Computed values

isolated neutral Lu–Lu diatomic system, unrestricted formalism, lowest electronic state obtained
functional: scalar-relativistic Hartree-Fock
remark: unlike r2SCAN's
difference between the numbers of majority- and minority-spin electrons at 0.9 Å: 2
difference between the numbers of majority- and minority-spin electrons at 1.2 Å: 4
difference between the numbers of majority- and minority-spin electrons at 2 Å: 4
difference between the numbers of majority- and minority-spin electrons at 2.2 Å: 4
difference between the numbers of majority- and minority-spin electrons at 2.4 Å: 2

isolated neutral Lu–Pb atom pair, unrestricted formalism, lowest electronic state obtained
functional: scalar-relativistic r2SCAN
difference between the numbers of majority- and minority-spin electrons at 1.6 Å: 1
difference between the numbers of majority- and minority-spin electrons at 1.8 Å: 1
difference between the numbers of majority- and minority-spin electrons at 2 Å: 1
difference between the numbers of majority- and minority-spin electrons at 2.2 Å: 1
difference between the numbers of majority- and minority-spin electrons at 2.4 Å: 1
difference between the numbers of majority- and minority-spin electrons at 2.6 Å: 3

isolated neutral Re–Ir atom pair, unrestricted formalism, lowest electronic state obtained
functional: scalar-relativistic Hartree-Fock
remark: unlike r2SCAN's
difference between the numbers of majority- and minority-spin electrons at 0.5 Å: 0.00
difference between the numbers of majority- and minority-spin electrons at 0.9 Å: 6
difference between the numbers of majority- and minority-spin electrons at 1 Å: 6
difference between the numbers of majority- and minority-spin electrons at 1.1 Å: 6
difference between the numbers of majority- and minority-spin electrons at 1.2 Å: 6
difference between the numbers of majority- and minority-spin electrons at 1.3 Å: 4